compound; space group; method; remark; bulk modulus B0 [GPa]
Ge3Al5; Cmmm; DFT-HSE06; doubtful: it relaxed to a cell whose proportions differ from the given one's by over 8%; 73